formula; symmetry; system; method; remark; result
CaRuIrSi2; I-4m2; -; PBEsol+DMFT; -; "maximum PM-phase persistent d-shell moment 0.061 Bohr magnetons; maximum instantaneous local moment of a d shell 1.385 Bohr magnetons; effective mass enhancement 1.047"
(112̄0)-oriented WC-type TaN surface; -; film 8.8 angstroms in thickness; optB88-vdW; -; density of states N(E) averaged over approximately E_F ± 0.2 eV 0.519 states/eV per atom
MgCd₃S₂Se₂; Amm2, orthorhombic; neutral S vacancy (VS) (next to 2 Cd and 2 Mg), pure-element reservoirs, 32-atom supercell; r2SCAN+rVV10; -; defect formation energy 3.74 eV
CdZn₂SeTe₂; I4̄m2, tetragonal; -; PBEsol; -; "direction-averaged hole mass m_h (harmonic mean) 0.162 m0; shear modulus (VRH average) 20.23 GPa; VRH-averaged elastic modulus E 53.58 GPa; stiffness matrix element C11 83.27 GPa; stiffness matrix element C12 26.47 GPa"
Sn₃GeSi₆; Cm, monoclinic; Bi replacing Si (BiSi) (site 3 of 6), 1 of 18 replaced; LDA; doubtful; "total spin magnetic moment of the cell 0.145 Bohr magnetons; maximum local spin moment 0.035 Bohr magnetons"
(100)-oriented FeCoPt₄Ni₂ surface; I4/mmm, tetragonal; film 5.7 angstroms in thickness; PBEsol; -; "average distance from each atom to its closest neighbor 2.579 Å; film thickness measured between the outermost atomic centers 3.719 Å; smallest interatomic separation 2.559 Å"
(110)-oriented InSn surface; I4₁/amd, tetragonal; film 6.9 angstroms in thickness; PET-OMat-S (machine-learned potential); -; E_surf 0.27 J/m^2
(010)-oriented Y₂Cu₂Ga surface; C2/c, monoclinic; film 5.4 angstroms in thickness; r2SCAN; -; "average distance from each atom to its closest neighbor 2.574 Å; film thickness measured between the outermost atomic centers 4.254 Å; smallest interatomic separation 2.387 Å"
(100)-oriented CrPd₂Au₆ surface; C2/m, monoclinic; film 11.5 angstroms in thickness; PBEsol; not the ground state; electron work function 4.95 eV
Co4ZnGa3; R-3m; (11-20) surface, 4.0 Å film; PBEsol; -; net spin moment 0.43 μB per atom
B2 PdCu; Pm-3m; Cd substituting for Cu, 1 in 16; r2SCAN; doubtful; density of states N(E) averaged over approximately E_F ± 0.4 eV 0.739 states/eV per atom
(100)-oriented CsGaH₄ surface; Pnma, orthorhombic; film 14.8 angstroms in thickness; PBEsol; -; VBM depth below vacuum 5.98 eV
(112̄0)-oriented Hf₂CBi surface; P6₃/mmc, hexagonal; film 5.1 angstroms in thickness; r2SCAN; -; E_surf 1.69 J/m^2
BaSr₃La₄N₄Se₄; P1, triclinic; -; PET-OMat-S (machine-learned potential); -; B_0 41 GPa
Ag3CuAl3; I4mm; (110) surface, 4.2 Å film; HSE06; doubtful: it includes the strain energy of another functional's geometry; E_surf 0.90 J/m^2
Hf₂ZrSnS₈; C2/m, monoclinic; nanosheet, 3-layer-thick film; HSE06+D3(BJ); -; EA 5.44 eV
Y₈Ti; -; slab model of the (100) surface, film thickness ~10 Å, {110}-oriented with respect to the parent cubic axes; PBEsol; -; "unit cell dimension a 4.847 Å; length of lattice vector b 10.36 Å; average distance from each atom to its closest neighbor 3.305 Å; thickness excluding van der Waals radii 8.561 Å"
hcp Fe; P63/mmc; Sc substituting for Fe, 1 in 36; r2SCAN; -; "unit cell dimension a 2.551 Å; unit cell dimension c 4.404 Å; average distance from the dopant site to its 12 nearest neighbors 2.681 Å; relative change in volume per atom 25.84 %"
PdNiIn₄; Fmmm, orthorhombic; Zn replacing In (ZnIn), 1 of 16 replaced; r2SCAN+SOC; doubtful: it includes the strain energy of another functional's geometry; ΔE_sub 0.20 eV
Ru4NiAl5; P4/mmm; (101) surface, 11.7 Å film; PBEsol; -; E_surf 2.87 J/m^2
GaAl₂AsSb₂; Cm, monoclinic; -; N12; doubtful; "average high-frequency dielectric constant 12.53; long-wavelength index of refraction (isotropic average) 3.540"
MgCdSSe; Pm; -; HSE06; -; "theoretical width of the largest electronic gap close to E_F 2.519 eV; theoretical energy gap between occupied and unoccupied states 2.519 eV"
V₁₂Cr₂FeRu; I4/mmm, tetragonal; -; SCAN; doubtful: it includes the strain energy of another functional's geometry; E_form -0.11 eV/atom
(110)-oriented Rh₂NiGa₃ surface; P4/mmm, tetragonal; film 8.5 angstroms in thickness; r2SCAN; -; density of states N(E) averaged over approximately E_F ± 0.2 eV 0.391 states/eV per atom
WZ InAs; -; Se replacing In (SeIn), 1 of 18 replaced; AM05; doubtful: the moment doesn't fit the electron count, so bands are partly filled on this k-mesh; "total spin magnetic moment of the cell 0.749 Bohr magnetons; maximum local spin moment 0.229 Bohr magnetons"
TaNb₂Mo₃; Pmma, orthorhombic; neutral Ta antisite on the Nb site (TaNb) (next to 4 Mo and 4 Nb), 24-site supercell; optB88-vdW; -; density of states N(E) averaged over approximately E_F ± 0.4 eV 0.734 states/eV per atom
SnSi₇C₈; C2, monoclinic; neutral C vacancy (VC) (site 3 of 4), pure-element reservoirs, 48-atom supercell; HSE06; doubtful: it includes the strain energy of another functional's geometry; defect formation energy 4.97 eV
YLuSc₂O₆; R3, rhombohedral; neutral Y vacancy (VY), 40-site supercell; DD-PBE0; -; "theoretical width of the largest electronic gap close to E_F 4.037 eV; theoretical energy gap between occupied and unoccupied states 2.532 eV; total spin magnetic moment of the cell 3 Bohr magnetons; maximum local spin moment 0.733 Bohr magnetons"
(112̄0)-oriented Ni₃CuAl₃ surface; R3m, rhombohedral; film 5.3 angstroms in thickness; LDA; doubtful: it includes the strain energy of another functional's geometry; E_surf 1.91 J/m^2
Ca2CuZn4Si3; C222; Sb substituting for Si (4-fold site), 1 in 9; vdW-DF-cx; doubtful: it includes the strain energy of another functional's geometry; ΔE_sub -0.08 eV
Cd₂Hg₄Se₃S₃; P1, triclinic; -; B1WC; doubtful: it includes the strain energy of another functional's geometry; alloy formation enthalpy from the Cc parent compounds CdHg₂Se₃ and CdHg₂S₃ 6.991 meV/atom
CaGeO₃ perovskite; Pnma, orthorhombic; As replacing Ge (AsGe), 1 of 8 replaced; r2SCAN; -; ΔE_sub 2.92 eV